First-principles data

rhombohedral LiPtSc6I12(11-20) in R-3, no. 148 was studied in r2SCAN+rVV10, where its CO adsorption energy with the functional used in this calculation equals -0.72 eV and its internal bond length r of CO(ads) equals 1.127 Å.
Within r2SCAN+rVV10, hexagonal Li3Sr4CuAs4(11-20) in P6_3/mmc, no. 194 is found to have a surface energy of 0.9 J/m^2.
Y2Cu3O6 in C2/m was studied in r2SCAN+U, where its mass per unit volume equals 5.96 g/cm^3 and its decomposition energy ΔE_d (compound minus competing phases) equals 98 meV/atom.
rhombohedral (N2O)(CF4)2(PF5)5 in R3m, no. 160 was studied in DD-r2SCANH, where its computed band gap E_g equals 12.4 eV.
Within DFT (r2SCAN), orthorhombic YMnGe in Pnma, no. 62 is found to have an energy gain of the most stable spin configuration, collinear or otherwise, over ferromagnetic alignment of 75 meV per magnetic atom.
Within DFT (r2SCAN), tetragonal WNi9Zn2(001) in I4/mmm, no. 139 is found to have a surface energy of 2.0 J/m^2.
Within PBE0, orthorhombic LiTl11Pa4F32 in Amm2, no. 38 is found to have a computed band gap E_g of 5.1 eV.
Within RPBE, triclinic ScHf8TiN12(10-4) in P-1, no. 2 is found to have a RPBE-calculated hydrogen adsorption energy ΔE_H* of -0.69 eV, a RPBE-calculated sulfur adsorption energy ΔE_S* of -1.31 eV and a RPBE adsorption energy difference E_ads(H) − E_ads(S) of 0.61 eV.
The (112) surface of Hf2Os4AlSb in P4/mmm was studied in DFT (r2SCAN), where its work function equals 4.4 eV.
trigonal AgHg2Nb3O10 in P3m1, no. 156 was studied in HSEsol, where its magnetization M equals 0.0 μB per atom.
rhombohedral Cr5O12 in R-3, no. 148 was studied in r2SCAN+U, where its G equals 28 GPa and its tensile modulus equals 63 GPa.
zinc-blende AgCl(211) was studied in r2SCAN+rVV10 (remark: perhaps lowered by a distortion), where its surface energy equals 0.2 J/m^2.
Within HSEsol, orthorhombic Mg31GeTe24S8 in Cmm2, no. 35 is found to have a computed band gap E_g of 1.4 eV.
tetragonal Cu2MoTe4 in I-42m, no. 121 was studied in r2SCANh, where its computed band gap E_g equals 1.0 eV.
triclinic Ca2Ni5O12 in P-1, no. 2 was studied in r2SCAN+U, where its mass per unit volume equals 4.41 g/cm^3 and its decomposition energy ΔE_d (compound minus competing phases) equals 73 meV/atom.
Pr10Ge6O27 in P1 was studied in hybrid DFT (HSE06) (remark: 4f levels left out), where its computed band gap E_g equals 5.2 eV.
Pr4Ru3Rh12Hg9B8 in C2/m was studied in DFT (r2SCAN), where its G equals 29 GPa and its tensile modulus equals 79 GPa.
orthorhombic Ba4Sb2Te(130) in Pbam, no. 55 was studied in r2SCAN+rVV10, where its surface energy equals 0.5 J/m^2.
orthorhombic Zr6Si11 in Amm2, no. 38 was studied in DFT (r2SCAN), where its computed band gap E_g equals 0.0 eV.
Within r2SCAN+rVV10, monoclinic V2Mo3O12 in P2_1/c, no. 14 is found to have a G of 29 GPa and a tensile modulus of 59 GPa.
Within DFT (r2SCAN), orthorhombic YSc2O4 in Pnma, no. 62 is found to have a highest magnetic moment on any atom of 0.21 μ_B, a J_s of 0.00 T and an E(lowest non-FM order) − E(FM) of -25 meV per magnetic atom.
Within hybrid DFT (HSE06), rhombohedral Ca3(AsO4)2 in R-3m, no. 166 is found to have a computed smallest direct gap of 6.14 eV.
tetragonal Pd8Zn2Se in P4/mmm, no. 123 was studied in hybrid DFT (HSE06), where its computed band gap E_g equals 0.0 eV.
triclinic Ag15Cu8Hg(PO4)8 in P1, no. 1 was studied in DFT (r2SCAN), where its E_f equals -1.2 eV atom⁻¹.
Within DFT (r2SCAN), tetragonal LaReIrSi2 in I-4m2, no. 119 is found to have an E_f of -0.8 eV atom⁻¹.
Within r2SCAN+rVV10, against HSE06's band edges, a H(i) center in triclinic Nb2Te3SeI4 in P1, no. 1 is found to have a donor level below the CBM of 0.76 eV, an acceptor ionization energy of 0.65 eV and a deepest defect level measured from the nearest band edge of 0.65 eV.
Within DFT (r2SCAN), Nb12WO33 in C2 is found to have a magnetization M of 0.0 μB per atom.
tetragonal CaPd2Zn4 in P4_2/mnm, no. 136 was studied in DFT (r2SCAN), where its G equals 28 GPa and its tensile modulus equals 77 GPa.
Within DFT (r2SCAN), tetragonal Ho8Al4Ge8H in P4, no. 75 (spin polarisation off) is found to have an E_f of -0.8 eV atom⁻¹.
An isolated Cu impurity in trigonal Zr3Nb8C7 in P-3m1, no. 164 was studied in DFT (r2SCAN), where its Cu solution enthalpy equals 2.79 eV, its solution energy of Cu referenced to its chemical potential at saturation equals 2.83 eV, its relaxation volume of the Cu solute equals -2.9 Å³ and its heat of solution at saturation minus that from the element equals 0.04 eV.
Within DFT (r2SCAN), a V(Zn) (q = 0) center in tetragonal ZnSiP2 in P-4m2, no. 115 (under zinc-rich conditions) is found to have a ΔE_f of 2.8 eV.
rhombohedral TlMg7Zn6Te7Se7 in R3, no. 146 was studied in DFT (r2SCAN), where its highest magnetic moment on any atom equals 0.16 μ_B and its J_s equals 0.00 T.